DFT results

Compound & Theory & Remark & Result \\
\hline
Co adatom on a free-standing 1H-WSe2 monolayer with a V_Se2 column vacancy (top and bottom Se of the same column missing) & r²SCAN+rVV10 & not checked against measurements & energy barrier for passing through the monolayer from the landing site 1.48 eV \\
lone zinc atom on a free-standing one-layer 1H-WSe2 membrane with a top-side Se vacancy dimer & RPBE on r²SCAN+rVV10 geometries & not checked against measurements & Ea for penetration of the sheet from above, from the landing site 2.90 eV; through-layer migration barrier for an atom landing on the lower face, relative to its landing site 2.89 eV; energy barrier for passing through the monolayer from its lowest-energy site 2.87 eV \\